Computed values

1. Al₇InN₈ in Cm, Al-site B, ordered alloy, 4-fold N-coordinated 4b site, mean host bond length 1.89 Å, μ(B) = -2.55 eV and μ(Al) = -3.06 eV with respect to the elements: r2SCAN with HSE06 band edges (remark: not checked against measurements) E_form at the VBM (q = +3) 1.42 eV, E_form at the VBM (q = +2) 1.82 eV, E_form at the VBM (q = +1) 1.09 eV, E_form at the VBM (q = 0) 2.07 eV, formation energy (EF = Eg/2) 2.07 eV
2. alpha-arsenic(III) telluride in C2/m, Te-site P, 4i site, CN = 3 (As), d_avg = 2.80 Å, optimal growth limit for incorporation, with μ_P − μ_P(elemental) = 0 eV and μ_Te − μ_Te(elemental) = -0.01 eV: r2SCAN+rVV10 with HSE06 band edges (remark: not checked against measurements) E_form at the VBM (q = -1) 1.05 eV, formation energy (EF = Eg/2) 0.67 eV
3. 2H-molybdenum(IV) sulfide in P6₃/mmc, Mo-site Gd, using elemental reference phases for the atomic chemical potentials: HSE06 (remark: a hybrid suits this metal reservoir poorly; the guest's 4f shell is frozen; not checked against measurements) E_form at the VBM (q = -2) 2.36 eV
4. magnesia (MgO), Mg-site Sn, at the chemical-potential limit giving the lowest formation energy, Δμ(Sn) = 0 eV, Δμ(Mg) = -3.1 eV (elemental references): r2SCAN with HSE06 band edges (remark: not checked against measurements) E_form at the VBM (q = +1) -0.36 eV, E_form at the VBM (q = 0) 4.01 eV
5. rutile germanium oxide in P4₂/mnm, Li at an interstitial site, under the most favourable growth conditions for the dopant, Δμ_Li = -2.31 eV relative to the elemental phase: r2SCAN with HSE06 band edges (remark: a lower state may be missing; not checked against measurements) E_form at the VBM (q = +1) -1.37 eV, formation energy (EF = Eg/2) 0.51 eV
6. bixbyite indium sesquioxide in Ia3̄, In-site Pb, at the 24d position, 6 × O at ⟨d⟩ = 2.19 Å, dopant-favourable limit of the growth conditions (Δμ_Pb = -1.39 eV, Δμ_In = -2.98 eV, zero = pure element): r2SCAN with HSE06 band edges (remark: not checked against measurements) E_form at the VBM (q = +1) -1.68 eV, E_form at the VBM (q = -1) 4.01 eV, formation energy (EF = Eg/2) -0.38 eV
7. indium(III) phosphide (InP), In-site Nb, at the chemical-potential limit giving the lowest formation energy, Δμ(Nb) = -1.54 eV, Δμ(In) = 0 eV (elemental references): r2SCAN+rVV10 with HSE06 band edges (remark: not checked against measurements) E_form at the VBM (q = +2) 1.55 eV, E_form at the VBM (q = +1) 1.87 eV, E_form at the VBM (q = 0) 2.53 eV, E_form at the VBM (q = -1) 4.45 eV, formation energy (EF = Eg/2) 2.53 eV
8. monoclinic zirconium oxide, Zr-site Ru, using elemental reference phases for the atomic chemical potentials: HSE06 (remark: a hybrid suits this metal reservoir poorly; not checked against measurements) E_form at the VBM (q = -2) 15.59 eV, E_form at the VBM (q = -4) 25.66 eV